DFT results

According to HSE06 + Boltzmann transport with a constant relaxation time, Cd₂Lu (#191) (r2SCAN-optimized geometry) (remark: the same calculation in r2SCAN missed its lab check on Hall coefficients for a constant mean free path; the lattice has imaginary phonons at 295 K in one or more functionals; the mean Hall coefficient's sign depends on the scattering that is assumed) has an ordinary Hall effect (OHE) coefficient in a weak a-axis magnetic field at 295 K (negative for electrons) of -0.997 ×10⁻¹⁰ m³/C, a 295 K low-field ordinary Hall coefficient (B along c, electrons negative, holes positive) of 2.30 ×10⁻¹⁰ m³/C and a direction-averaged ordinary low-field Hall coefficient RH at 295 K (negative for electrons) of 0.103 ×10⁻¹⁰ m³/C.
According to r2SCAN + Boltzmann transport with electron-phonon scattering, Ba2N (R-3m) (remark: this method missed its lab check on Hall coefficients for a constant mean free path; without dispersion, so weakly bound layers or chains may lie too far apart; so anisotropic that a polycrystal's value can lie far from the mean) has an ordinary Hall effect (OHE) coefficient in a weak a-axis magnetic field at 295 K (negative for electrons) of -31.6 ×10⁻¹⁰ m³/C, a 295 K low-field ordinary Hall coefficient (B along c, electrons negative, holes positive) of -10.6 ×10⁻¹⁰ m³/C and a direction-averaged ordinary low-field Hall coefficient RH at 295 K (negative for electrons) of -24.6 ×10⁻¹⁰ m³/C.
According to HSE06 + Boltzmann transport with a constant relaxation time, Ir₂BaP₂ (#139) (r2SCAN-optimized geometry) (remark: the same calculation in r2SCAN missed its lab check on Hall coefficients for a constant mean free path; a component's sign depends on the scattering that is assumed) has an ordinary Hall effect (OHE) coefficient in a weak a-axis magnetic field at 295 K (negative for electrons) of 0.852 ×10⁻¹⁰ m³/C, a 295 K low-field ordinary Hall coefficient (B along c, electrons negative, holes positive) of -1.67 ×10⁻¹⁰ m³/C and a direction-averaged ordinary low-field Hall coefficient RH at 295 K (negative for electrons) of 0.013 ×10⁻¹⁰ m³/C.
According to HSE06 + Boltzmann transport with a constant relaxation time, α-Ti (P63/mmc) (r2SCAN structure) (remark: the same calculation in r2SCAN missed its lab check on Hall coefficients for a constant mean free path; the lattice has imaginary phonons at 295 K in one or more functionals) has an ordinary Hall effect (OHE) coefficient in a weak a-axis magnetic field at 295 K (negative for electrons) of -2.12 ×10⁻¹⁰ m³/C, a 295 K low-field ordinary Hall coefficient (B along c, electrons negative, holes positive) of 0.038 ×10⁻¹⁰ m³/C and a direction-averaged ordinary low-field Hall coefficient RH at 295 K (negative for electrons) of -1.40 ×10⁻¹⁰ m³/C.
At the LAK + Boltzmann transport with a constant relaxation time level, Cu2Mo3Se4 (P-1) (r2SCAN structure, axes a < b < c) (remark: the same calculation in r2SCAN missed its lab check on Hall coefficients for a constant mean free path; the mean Hall coefficient's sign depends on the scattering that is assumed; so anisotropic that a polycrystal's value can lie far from the mean) shows a direction-averaged ordinary low-field Hall coefficient RH at 295 K (negative for electrons) of -18.2 ×10⁻¹⁰ m³/C.
At the r2SCAN + spin-orbit coupling + Boltzmann transport with a constant mean free path level, InY₃C (#221) (r2SCAN-optimized geometry) (remark: the same calculation in r2SCAN missed its lab check; its Fermi surface is small, so slight doping could change this greatly) shows a low-field Hall coefficient R0 at T = 295 K of -214 ×10⁻¹⁰ m³/C.
At the HSE06 + Boltzmann transport with a constant relaxation time level, Rh₃LuC (#221) (r2SCAN-optimized geometry) (remark: the same calculation in r2SCAN missed its lab check on Hall coefficients for a constant mean free path; the mean Hall coefficient's sign depends on the scattering that is assumed) shows a low-field Hall coefficient R0 at T = 295 K of 67.6 ×10⁻¹⁰ m³/C.
At the HSE06 + Boltzmann transport with a constant mean free path level, OsLu₃ (#62) (relaxed using the r2SCAN functional, c the shortest axis and b the longest) (remark: the same calculation in r2SCAN missed its lab check) shows an ordinary Hall effect (OHE) coefficient in a weak a-axis magnetic field at 295 K (negative for electrons) of -5.70 ×10⁻¹⁰ m³/C, an initial slope dρ_H/dB of the ordinary Hall resistivity for B ∥ b at 295 K (negative if electron-like) of -15.9 ×10⁻¹⁰ m³/C, a 295 K low-field ordinary Hall coefficient (B along c, electrons negative, holes positive) of -5.15 ×10⁻¹⁰ m³/C and a direction-averaged ordinary low-field Hall coefficient RH at 295 K (negative for electrons) of -8.93 ×10⁻¹⁰ m³/C.